{"compound": "In2TeS4", "space_group": "C2/m", "method": "HSE06+D3", "calculated smallest direct gap [eV]": 1.970}